Simulation summary

## LaPtPdGa2 in P4/nmm, (100) surface, 4.3 Å film
DFT-HSE06 results
remark: doubtful: it includes the strain energy of another functional's geometry
surface formation energy: 1.16 J/m²

## (11-20)-oriented rhombohedral ordered Ga<sub>1.5</sub>Al<sub>0.5</sub>NP surface in #160, 8.8 Å thick
DFT-r2SCAN results
surface formation energy: 0.54 J/m²

## (010)-oriented orthorhombic WCrO<sub>4</sub> surface in #65, 13.4 Å thick
DFT-HSE06 results
remark: not the ground state; doubtful: it includes the strain energy of another functional's geometry
surface formation energy: 0.88 J/m²

## (010)-oriented monoclinic Sr<sub>2</sub>N<sub>2</sub>Cl surface in #15, 8.1 Å thick
vdW-DF3-opt2 results
remark: doubtful: it includes the strain energy of another functional's geometry
surface formation energy: 0.80 J/m²

## (100)-oriented monoclinic TaNb<sub>2</sub>W<sub>8</sub> surface in #12, 7.8 Å thick
DFT-HSE06 results
remark: doubtful: it includes the strain energy of another functional's geometry
surface formation energy: 3.67 J/m²

## (100)-oriented tetragonal GdFe<sub>2</sub>B<sub>2</sub> surface in #139, 7.2 Å thick
DFT-r2SCAN results
surface formation energy: 2.11 J/m²

## (001)-oriented monoclinic Y<sub>2</sub>Ta<sub>2</sub>C<sub>3</sub> surface in #12, 10.9 Å thick
r²SCAN+D3(BJ) results
remark: doubtful: it includes the strain energy of another functional's geometry
surface formation energy: 2.15 J/m²

## (100)-oriented tetragonal uranium nitride chloride surface in #129, 3.8 Å thick
PBEsol+SOC results
surface formation energy: 0.68 J/m²

## (110)-oriented LiVSi<sub>2</sub>O<sub>6</sub> pyroxene surface, 12.5 Å thick
rVV10 results
remark: doubtful: it includes the strain energy of another functional's geometry
surface formation energy: 0.99 J/m²

## (100)-oriented orthorhombic CaPb<sub>4</sub>S<sub>5</sub> surface in #71, 8.3 Å thick
DFT-r2SCAN results
surface formation energy: 0.43 J/m²

## (110)-oriented tetragonal HfTiTaPd surface in #99, 6.8 Å thick
DFT-r2SCAN results
surface formation energy: 2.17 J/m²

## (110)-oriented tetragonal Ti<sub>2</sub>CoZn surface in #123, 10.6 Å thick
DFT-PBEsol results
surface formation energy: 1.96 J/m²

## TaW5Mo4 in P4/mmm, (110) surface, 4.5 Å film
EAM (force field) results
surface formation energy: 2.32 J/m²

## (11-20)-oriented rhombohedral Y<sub>2</sub>Ni<sub>2</sub>Se surface in #166, 7.8 Å thick
DFT-PBEsol results
surface formation energy: 1.41 J/m²

## (001)-oriented orthorhombic BaSnS<sub>3</sub> surface in #62, 7.3 Å thick
MS0 results
remark: doubtful: it includes the strain energy of another functional's geometry
surface formation energy: 0.59 J/m²

## (010)-oriented orthorhombic FeCo<sub>6</sub>Ga<sub>5</sub> surface in #65, 18.1 Å thick
DFT-r2SCAN results
remark: doubtful: it includes the strain energy of another functional's geometry
surface formation energy: 1.53 J/m²

## (11-20)-oriented trigonal Ru<sub>4</sub>RhNi surface in #156, 6.7 Å thick
DFT-r2SCAN results
surface formation energy: 3.17 J/m²

## (001)-oriented tetragonal MgIr<sub>2</sub>O<sub>6</sub> surface in #136, 18.5 Å thick
DFT-HSE06 results
remark: doubtful: it includes the strain energy of another functional's geometry
surface formation energy: 2.10 J/m²

## (11-20)-oriented trigonal Co<sub>2</sub>NiAl<sub>3</sub> surface in #156, 4.0 Å thick
DFT-PBEsol results
surface formation energy: 1.93 J/m²

## (110)-oriented monoclinic Ba<sub>3</sub>Au<sub>4</sub>Cu<sub>2</sub> surface in #12, 8.5 Å thick
r²SCAN+SOC results
remark: doubtful: it includes the strain energy of another functional's geometry
surface formation energy: 0.73 J/m²

## (110)-oriented monoclinic CoCu<sub>2</sub> surface in #10, 8.5 Å thick
DFT (LDA) results
remark: doubtful: it includes the strain energy of another functional's geometry
surface formation energy: 2.92 J/m²

## (100)-oriented orthorhombic CsRbPdSe<sub>2</sub> surface in #44, 15.3 Å thick
r²SCAN+SOC results
remark: doubtful: it includes the strain energy of another functional's geometry
surface formation energy: 0.65 J/m²

## Zr4RuRh in P4/mmm, (110) surface, 9.3 Å film
PET-OMAD-S (machine-learned potential) results
surface formation energy: 1.63 J/m²

## (001)-oriented monoclinic Ti<sub>2</sub>W<sub>2</sub>C<sub>3</sub> surface in #12, 5.1 Å thick
DFT-PBEsol results
surface formation energy: 2.97 J/m²

## Co3Ni3Cu in P63/m, (10-10) surface, 11.3 Å film
mBEEF results
remark: doubtful: it includes the strain energy of another functional's geometry
surface formation energy: 2.03 J/m²

## (10-10)-oriented trigonal Ti<sub>3</sub>MoAl<sub>2</sub> surface in #164, 15.4 Å thick
DFT-PBEsol results
surface formation energy: 2.44 J/m²

## (010)-oriented monoclinic Ag<sub>2</sub>HgSiS<sub>3</sub>Te surface in #8, 11.9 Å thick
DFT-r2SCAN results
surface formation energy: 0.27 J/m²

## (100)-oriented tetragonal SrPtGa<sub>3</sub> surface in #107, 13.1 Å thick
DFT-HSE06 results
remark: doubtful: it includes the strain energy of another functional's geometry
surface formation energy: 0.93 J/m²

## (010)-oriented monoclinic ScBi<sub>2</sub>AlO<sub>6</sub> surface in #14, 8.4 Å thick
MACE-MPA-0 (machine-learned potential) results
surface formation energy: 0.73 J/m²

## (010)-oriented orthorhombic TiNbMoCo surface in #44, 6.4 Å thick
DFT-PBEsol results
surface formation energy: 2.50 J/m²

## (11-20)-oriented hexagonal CaPtAs surface in #187, 8.4 Å thick
r²SCAN+SOC results
remark: doubtful: it includes the strain energy of another functional's geometry
surface formation energy: 1.05 J/m²

## (110)-oriented tetragonal Co<sub>2</sub>Ni<sub>3</sub> surface in #139, 6.9 Å thick
HSEsol results
remark: doubtful: it includes the strain energy of another functional's geometry
surface formation energy: 1.98 J/m²